Computed values

Formula; Space group; System; Theory; Density of states within about 0.4 eV of the Fermi level [states/eV per atom]
Mg2Au2Ag; P4/mbm; In substituting for Ag, 1 in 8; v2-sregTM; 0.299